Computed values

With r2SCAN, we obtain for Si-site Mn at a perfect (undissociated) screw dislocation in elemental silicon (Fd$\bar{3}$m) (Burgers vector 1/2⟨110⟩, line along ⟨110⟩, core structure: glide set, reconstructed with a double period, one defect per 15.4 Å of line) (remark: this method missed its lab check) an E$_{b}$ to the dislocation (E$_{b}$ > 0 attractive), E$_{F}$ − E$_{VBM}$ = 0.21 eV of 1.38 eV and an E$_{b}$ to the dislocation (E$_{b}$ > 0 attractive), E$_{F}$ − E$_{VBM}$ = 0.57 eV of 1.32 eV. With dielectric-dependent r2SCAN hybrid on r2SCAN geometries, we obtain for Ge on Si's site at the Si core of the basal 90° Shockley partial in SiC (P63mc) (4H polytype, Burgers vector 1/3⟨1-100⟩, line along ⟨11-20⟩, glide plane (0001), core structure: glide set, with the double-period reconstruction, one defect per 12.3 Å of line) (remark: the same calculation in r2SCAN missed its lab check in Si) an E$_{b}$ to the dislocation (q = 0, E$_{b}$ > 0 attractive) of 0.27 eV.